When orthorhombic titanium zinc cobalt nitride Ti6Zn5CoN2 [Imma] (two solute atoms far from each other) is calculated with r²SCAN+rVV10, the DOS within ~0.4 eV of EF is 0.702 states/eV per atom and the energy of the pair relative to the two isolated defects is -0.033 eV. When rhombohedral manganese mercury selenide MnHgSe2(11-20) surface [R-3m] (10.0 Å thick film) is calculated with DFT (r2SCAN), the calculated band gap is 0.00 eV. We ran DFT-PBEsol on monoclinic Ga19 P15 Sb6 Sn2 [Cm] (intermediate pair configuration) (remark: doubtful) and found that its energy of the pair relative to the two isolated defects is -0.151 eV. We ran WC on monoclinic intermetallic Ti10PdPt [C2/m] and found that its DOS within ~0.4 eV of EF is 1.398 states/eV per atom. We ran hybrid DFT (HSE06) on a Ru_Al^{0} center (4-fold site) in rhombohedral intermetallic RuPtAl4 [R-3m] (pure-element reservoirs, 24-atom supercell) (remark: doubtful: it includes the strain energy of another functional's geometry) and found that its formation enthalpy is 2.21 eV. When orthorhombic intermetallic ScZr2Bi(010) surface [Cmcm] (10.4 Å thick film) is calculated with DFT (r2SCAN), the DOS within ~0.2 eV of EF is 1.152 states/eV per atom. When tetragonal intermetallic Mg3HfPd4(110) surface [P4/mmm] (9.2 Å thick film) is calculated with WC (remark: doubtful: it includes the strain energy of another functional's geometry), the surface energy per unit area is 1.42 J m⁻². When a Pd_Zr^{0} center in trigonal zirconium palladium arsenide ZrPdAs [P31m] (pure-element reservoirs, 27-atom supercell) is calculated with DFT-PBEsol, the formation enthalpy is 1.38 eV. When monoclinic Ba4 Cu8 Se3 Te5 [Pm] is calculated with DFT (r2SCAN), the calculated band gap is 0.82 eV. When cubic lithium cadmium germanide Li2CdGe(110) surface [Fm-3m] (9.0 Å thick film) is calculated with r²SCAN+rVV10, the vacuum work function is 3.58 eV. We ran DFT (r2SCAN) on a B_Si center in tetragonal Cd1 N2 Si1 [I-42d] (substituted fraction x = 1/8) and found that its calculated largest energy gap near the Fermi level is 1.947 eV and its calculated energy separation between the highest filled and lowest empty states is 0.000 eV. We ran hybrid DFT (HSE06) on Hg substituting for In (site 1 of 5) in In5Ga2AlN8 [P3m1] (1 in 20) (remark: doubtful: a missing or small moment may come from starting with too little spin, or none) and found that its calculated energy separation between the highest filled and lowest empty states is 0.000 eV. We ran DFT (r2SCAN) on monoclinic Al1 K1 S1 Se1 [C2] and found that its E_f is -1.41 eV atom⁻¹. We ran hybrid DFT (HSE06) on a V_Zn^{0} center (site 4 of 8) in rhombohedral S5 Se3 Zn8 [R3m] (48-site supercell) (remark: doubtful: the run may have ended in a false, metastable or unconverged electronic or spin state) and found that its calculated largest energy gap near the Fermi level is 2.354 eV and its calculated energy separation between the highest filled and lowest empty states is 0.000 eV. We ran DFT-PBEsol on a Zr_Fe center in L21 Co2FeSi (substituted fraction x = 1/8) and found that its DOS within ~0.4 eV of EF is 1.037 states/eV per atom, its spin polarisation near the Fermi level is -61.43 %, its net spin magnetization integrated over the cell is 37.58 μ_B and its largest atomic spin magnetic moment is 2.744 μ_B. We ran AM05 on a Ge_Ga center (site 2 of 2) in tetragonal gallium aluminum arsenide Ga3Al2As5 [I-4m2] (substituted fraction x = 1/9) (remark: doubtful: it includes the strain energy of another functional's geometry) and found that its energy of substitution is 1.45 eV. When a Sn_In center in cubic barium ruthenium indium oxide Ba2RuInO6 [Fm-3m] (substituted fraction x = 1/4) is calculated with DFT (LDA) (remark: not the ground state), the net spin magnetization integrated over the cell is 11.07 μ_B and the largest atomic spin magnetic moment is 1.752 μ_B. When a (100)-cut slab of intermetallic La2AgSn2 (~8 Å thick, indexed on the ordered crystal's axes, outermost La replaced by Ce) is calculated with DFT-PBEsol, the vacuum work function is 2.97 eV. When cubic strontium gold phosphide SrAuP [P213] is calculated with DFT (r2SCAN), the cell length a is 6.618 Å. We ran DFT (LDA) on tetragonal intermetallic Pt2CuAl [P4/mmm] and found that its DOS within ~0.4 eV of EF is 0.207 states/eV per atom. We ran DFT (LDA) on a V_Zn^{0} center (site 2 of 3) in hexagonal intermetallic Zn7Al [P-6m2] (Zn-rich limit, 48-atom supercell) (remark: doubtful: it includes the strain energy of another functional's geometry) and found that its formation enthalpy is 0.42 eV. We ran DFT-PBEsol on orthorhombic intermetallic Ca3Mg2In2 [Immm] and found that its volume is 28.1 Å3/atom. When a (100) film of Ta2Al3 (about 9 Å thick, with Cu for the outermost Al) is calculated with hybrid DFT (HSE06), the vacuum work function is 4.05 eV. When the (100) surface of TiRh5Zn2 [I4/mmm] (3.9 Å film) is calculated with DFT (LDA), the DOS within ~0.2 eV of EF is 1.379 states/eV per atom. When tetragonal intermetallic TaW4Mo5(101) surface [P4/mmm] (12.4 Å thick film) is calculated with SG4, the vacuum work function is 3.90 eV. When trigonal intermetallic CoCu2Al3 [P3m1] is calculated with vdW-DF, the DOS within ~0.4 eV of EF is 0.486 states/eV per atom, the spin polarisation near the Fermi level is -14.84 % and the largest atomic spin magnetic moment is 0.618 μ_B. We ran v2-sregTM on a Si_C center (site 2 of 2) in rhombohedral C4 N1 Sc8 [R-3m] (25% Si-doped) (remark: doubtful: the average over energy may be far from the value at the Fermi level itself, and can even change the other way) and found that its DOS within ~0.4 eV of EF is 0.618 states/eV per atom. We ran TM on the (0001) surface of Ta5Mo2 [R-3m] (19.5 Å film) (remark: doubtful: it includes the strain energy of another functional's geometry) and found that its surface energy per unit area is 3.76 J m⁻². We ran hybrid DFT (HSE06) on the (10-10) surface of Sc3RhAl3Sn2 [P-62m] (6.0 Å film) and found that its calculated band gap is 0.00 eV. When a Co_Pd center in tetragonal intermetallic RuPt6Pd [P4/mmm] (substituted fraction x = 1/4) is calculated with DFT (r2SCAN), the spin polarisation near the Fermi level is -2.15 % and the largest atomic spin magnetic moment is 2.280 μ_B. We ran DFT (LDA) on Nb4TaAlMo2 [P4/mmm] and found that its DOS within ~0.4 eV of EF is 0.817 states/eV per atom. When the (010) surface of Sr2Ga2Al [C2/m] (9.2 Å film) is calculated with DFT-PBEsol, the surface energy per unit area is 0.85 J m⁻².